r2SCAN+U run on Li5NiO4 (Aea2, orthorhombic) finished: bulk modulus B0 = 87 GPa
r2SCAN run on ZrNi15Sn4 (P4/mmm), (113) surface, no spin finished: γ_surf = 1.84 J/m²